PET-MAD-S 1.6 (machine-learned potential) predicts that HfZr3Ti3Mg (space group P3m1, #156) (remark: without LO-TO splitting) has a top zone-centre optical mode of 270 cm^-1.
LAK predicts that Cd4SnSiO8 (space group P2/m, #10) has a CBM effective mass of 0.20 mₑ.
DFT-r2SCAN gives TiNi3Al5 (space group Imm2, #44) a crystallographic density Dx of 4.359 g/cm³, an average nearest-neighbor distance of 2.437 Å, a lattice parameter a of 4.042 Å, a cell length b of 11.87 Å, a unit-cell parameter c of 5.701 Å and an average distance from the Ni site to its 8 nearest neighbors of 2.456 Å.
DFT-r2SCAN predicts that Ag3SO3F3 (space group R3, #146) has a crystallographic density Dx of 4.645 g/cm³, an average nearest-neighbor distance of 1.901 Å, a lattice parameter a of 6.126 Å, a unit-cell parameter c of 15.20 Å and an average distance from the S site to its 3 nearest neighbors of 1.447 Å.